{"compound": "Nb2ZrHfGe2", "space_group": "I4mm", "method": "r2SCAN", "shear modulus G [GPa]": 68.3, "modulus of elasticity [GPa]": 179, "lateral contraction ratio ν": 0.31, "ρ_calc [g/cc]": 9.02, "inverse volume compressibility [GPa]": 154, "universal anisotropy index A^U": 3.4}
{"compound": "Pd4ZrAs2", "space_group": "P42/mnm", "method": "r2SCAN", "ωp [eV]": 3.70, "vF,rms [×10⁵ m/s]": 3.25, "interconnect figure of merit ρλ [×10⁻¹⁶ Ω m²]": 13.8, "smallest principal plasma frequency [eV]": 3.42, "largest principal value of ωp [eV]": 4.19, "resistivity–mean free path product along the best axis [×10⁻¹⁶ Ω m²]": 10.1}
{"compound": "NpIn2Br4F2", "space_group": "C2/m", "method": "r2SCAN+rVV10", "Br quadrupolar coupling constant CQ (absolute value) [MHz]": 95.7, "highest Br NQR frequency [MHz]": 51.1, "principal EFG component Vzz at the F site [×10²¹ V/m²]": 5.10, "η of the EFG at F": 0.14}
{"compound": "Rb4P2Se6·4H2O", "space_group": "Pnnm", "method": "r2SCAN + spin-orbit coupling", "r²SCAN energy gap with spin-orbit interaction [eV]": 1.86}